YSc4N5 (#166) | r²SCAN+rVV10 (remark: doubtful: it includes the strain energy of another functional's geometry) | ΔEf -2.22 eV per atom
BeHgGeSe4 (I-4) | r²SCAN+D3(BJ) (remark: doubtful: it includes the strain energy of another functional's geometry) | ΔEf -0.46 eV per atom
HgZnSSe (#186) | HSE06 | ΔEf -0.56 eV per atom
In2Al4N3P3 (P3m1) | PBEsol | ΔEf -0.42 eV per atom
Be3HgS4 (#215) | r²SCAN-L | ΔEf -0.81 eV per atom
V5WFe4 (#123) | PET-OMat-S (machine-learned potential) | ΔEf -0.09 eV per atom
NaAlAs (#12) | LDA (remark: doubtful: it includes the strain energy of another functional's geometry) | ΔEf -0.41 eV per atom
Ba4GeTeIBr (#74), ordering with Imma symmetry, 50% of pairs unlike | HSE06 | ΔEf -1.62 eV per atom
PbCd2S3 (#15) | r²SCAN | ΔEf -0.68 eV per atom
MoWCoAl6 (#3) | vdW-DF-cx (remark: doubtful: it includes the strain energy of another functional's geometry) | ΔEf -0.15 eV per atom
Pt3AgAu (#8), Cm-type ordering | PBEsol | ΔEf 0.00 eV per atom
Hg2Zn2SeTe3 (#156) | SevenNet-0+D3(BJ) (machine-learned potential) | ΔEf -0.28 eV per atom